First-principles data

Calculations on half-Heusler MgPdSb [F-43m] with DFT-HSE06 yield an average DOS within approximately ±0.4 eV of the Fermi level of 0.343 states/eV per atom.